DFT results

* monoclinic MgZnO2 in Pm: GGA-PBE orientationally averaged effective hole mass (harmonic average) 1.079 m₀
* monoclinic SrMgZnN2 in P2/c: GGA-PBEsol orientationally averaged effective hole mass (harmonic average) 0.351 m₀
* monoclinic ScGaAl6N8 in C2/m, +1.5% biaxial strain in the (100) plane: mBJ orientationally averaged effective hole mass (harmonic average) 0.577 m₀
* cubic GeSiO4 in F-43m: PBE+U (remark: doubtful) orientationally averaged effective hole mass (harmonic average) 1.721 m₀
* orthorhombic ZnSiN2, +0.5% uniaxial strain along [100]: r²SCAN+rVV10 orientationally averaged effective hole mass (harmonic average) 1.158 m₀
* tetragonal GaAl2SbAs2 in I-4m2, at 4 GPa: GGA-PBE orientationally averaged effective hole mass (harmonic average) 0.172 m₀
* trigonal ZrPbS4 in P3m1: rev-vdW-DF2 (remark: doubtful: the gap is so narrow that the bands may be inverted) orientationally averaged effective hole mass (harmonic average) 0.793 m₀
* triclinic YSc2In2N5 in P1: GGA-PBEsol orientationally averaged effective hole mass (harmonic average) 0.809 m₀, Voigt–Reuss–Hill shear modulus 108.8 GPa, E_VRH 273.0 GPa, highest phonon frequency at q = 0 for the cell used in the calculation 607.8 1/cm, ΔE vs. C2/m order 6.359 meV/atom, polycrystalline Poisson's ratio ν (Hill average) 0.255
* rutile SnO2, +1.5% biaxial strain in the (001) plane, other dimensions held: DFT-LDA orientationally averaged effective hole mass (harmonic average) 1.449 m₀, strain energy Es 6.335 meV/atom, mean in-plane stress (negative in compression) 5.322 GPa
* SnPtS4 in C2/m: PBE+D3(BJ) (remark: doubtful) orientationally averaged effective hole mass (harmonic average) 0.596 m₀
* beta-Si3N4, +2.25% shear strain between [11-20] and [1-100]: PBE+D3 orientationally averaged effective hole mass (harmonic average) 0.997 m₀, strain energy Es 1.765 meV/atom, stress in shear 2.347 GPa
* orthorhombic SnSi3O8 in Cmmm, +2.25% shear strain between [010] and [001]: r²SCAN orientationally averaged effective hole mass (harmonic average) 1.367 m₀, strain energy Es 1.828 meV/atom, stress in shear 2.948 GPa
* orthorhombic AuScHf2O6 in Pmm2: GGA-PBEsol orientationally averaged effective hole mass (harmonic average) 1.862 m₀
* Hg2Mg2S3Se in P3m1: GGA-PBE orientationally averaged effective hole mass (harmonic average) 0.239 m₀, Voigt–Reuss–Hill shear modulus 16.55 GPa, E_VRH 44.73 GPa, elastic stiffness c11 74.68 GPa, elastic stiffness c12 42.89 GPa
* cubic Sc2O3 in Ia-3, on the lattice of Y2O3: GGA-PBEsol (remark: doubtful) orientationally averaged effective hole mass (harmonic average) 1.290 m₀
* rhombohedral AuCu5Cl6 in R3: GFN1-xTB (tight binding) orientationally averaged effective hole mass (harmonic average) 2.500 m₀, Voigt–Reuss–Hill shear modulus 9.73 GPa, E_VRH 27.59 GPa, elastic stiffness c11 67.74 GPa, elastic stiffness c12 49.38 GPa